Simulation summary

1. AgScHfO4 (space group Pnma): r2SCAN with independent particles and HSE06's gap Abbe value 34.3
2. trigonal La₈LuNaO₂₆Si₆ (space group P3): DFT (r2SCAN) enthalpy of formation -3.52 eV/atom
3. monoclinic AsBe₂P₃Sn₂ (space group C2): DFT (r2SCAN) BTE-calculated LTC along the a axis at 300 K using r2SCAN 26.69 W/mK, lattice thermal conductivity along the b axis at 300 K (BTE, r2SCAN) 27.01 W/mK, r2SCAN BTE lattice thermal conductivity along c at 300 K 28.47 W/mK, phonon mean free path at 50% cumulative lattice thermal conductivity at 300 K (BTE, r2SCAN) 402.1 nm, lattice contribution to the thermal conductivity at 300 K (directional average, single isotope per element, r2SCAN + BTE) 30.46 W/mK, proportion of heat-carrying phonon scattering due to four-phonon interactions in an r2SCAN BTE calculation at 300 K 5.8 %
4. tetragonal InNb₃Zr₂ (space group P4/mmm): DFT (r2SCAN) cell volume per atom 20.3 Å^3/atom
5. Sc2NS (space group R-3m): DFT (r2SCAN) enthalpy of formation -2.11 eV/atom
6. hexagonal potassium hydride (space group P6₃/mmc): DFT (r2SCAN) elastic shear modulus 10 GPa, elastic modulus 25 GPa
7. trigonal GeO₅₀W₂₄ (space group P3), temperature: 300, grain: 50: Boltzmann equation in PET-MAD, on a structure that the potential relaxed and DFT didn't mean phonon thermal conductivity κ_ph at 300 K and 50 nm grain size from the Boltzmann transport equation with a machine-learned interatomic potential 3.95 W/mK
8. NaBaBr3 (space group Cmcm): DFT (r2SCAN) bulk modulus B 22 GPa